DFT (PBEsol) run on orthorhombic Pd₂InSb (space group Pmn2₁) finished: E_f = -0.5 eV/atom
hybrid DFT (HSE06) run on Sn2SbCl (space group R-3m) finished: theoretical E_LUMO − E_HOMO = 0.046 eV
DFT (PBE) run on rhombohedral TaSiC₂ (space group R3m), (112̄0) facet, 6.4 Å slab finished: electron affinity χ = 4.1 eV
DFT (PBEsol) run on GaNbO4 (space group C2/m), (110) surface, 7.2 Å film finished: electron affinity χ = 3.8 eV
r²SCAN+D3(BJ) run on Hf2TiVO8 (space group P1), neutral Hf vacancy (site 1 of 2), 36-atom cell finished: net spin magnetization integrated over the cell = 1 μB, largest local spin magnetic moment μ_spin = 0.714 μB
r²SCAN+D3(BJ) run on orthorhombic Nb₂WMoSe₈ (space group Pmm2) finished: density of states within about 0.4 eV of the Fermi energy = 0.438 states/eV per atom
PBE0@PBE run on orthorhombic MgGeN2 (space group Pna21), (010) surface, 16.6 Å film finished: ionization potential (IP) = 6.8 eV
DFT (PBEsol) run on Hf2SnSiO8 (space group I-4m2) finished: average volume per atom = 12 Å3/atom
WC run on cubic TiNbRu₂ (space group Fm3̄m), (1 1 0) facet, 8.7 Å slab (remark: doubtful) finished: density of states within about 0.2 eV of the Fermi energy = 0.699 states/eV per atom
DFT (r2SCAN) run on rhombohedral YAlO₃ (space group R3̄c), (112̄0) facet, 10.6 Å slab finished: surface energy per unit area = 1.5 J/m²
revTPSS run on orthorhombic RbNaS₃ (space group Cmc2₁) finished: E_f = -0.8 eV/atom
rev-vdW-DF2 run on trigonal ScGe₂InTe₅ (space group P3m1) (remark: doubtful: the average over energy may be far from the value at the Fermi level itself, and can even change the other way) finished: density of states within about 0.4 eV of the Fermi energy = 0.364 states/eV per atom
hybrid DFT (HSE06) run on Na2S (space group Pnma), (010) surface, 4.3 Å film finished: theoretical smallest valence-to-conduction band gap at the same k-point = 2.388 eV
DFT (PBEsol) run on tetragonal YNi₂B₂C (space group I4/mmm), (1 0 0) facet, 3.5 Å slab finished: workfunction = 4.4 eV
DFT (PBEsol) run on CoAg (space group P-6m2), (11-20) surface, 8.0 Å film finished: density of states within about 0.2 eV of the Fermi energy = 1.063 states/eV per atom, largest local spin magnetic moment μ_spin = 1.776 μB
PBE+D3(BJ) run on trigonal NbSSe (space group P3̄m1), nanosheet, 1L finished: density of states within about 0.2 eV of the Fermi energy = 0.906 states/eV per atom